When defect chalcopyrite HgGa2Se4 (I-4) (+0.75% uniaxial strain along [001]) is calculated with HSE06@PBE, the calculated Eg is 1.79 eV. In experiments on unstrained HgGa2Se4 (I-4), the band gap is 1.95 eV (300 K, unpolarized, optical absorption).

When a 2D sheet of dibismuth triselenide (Bi2Se3) is calculated with HSE06 hybrid DFT, the calculated Eg is 1.48 eV.

When CaAl2HfO6 (R32) (at 5 GPa) is calculated with HSE06@PBE, the calculated Eg is 5.91 eV.

We ran GW (G₀W₀@PBE) on VIrSi (F-43m) and found that its calculated Eg is 0.67 eV.

When Zn4Te2SSe (C2) (Amm2 order) is calculated with PBE+D4, the calculated Eg is 0.94 eV.

We ran HSE06@PBE on CsAgO (I4/mmm) (started as I-4m2) and found that its calculated Eg is 2.90 eV.

We ran HSE06 hybrid DFT on ordered In0.5Al0.5N (R3m) (on the lattice of InGaN2) and found that its calculated Eg is 1.79 eV. Experimentally, In0.5Al0.5N (alloy, wurtzite, P63mc) has an optical gap of 2.56 eV (film, sputtered on sapphire, degenerate n-type 10^20-10^21 cm-3, Burstein-Moss shifted).

When HfSiC2 (R3m) (+1.5% biaxial strain in the (0001) plane) is calculated with mBJ, the calculated Eg is 2.01 eV.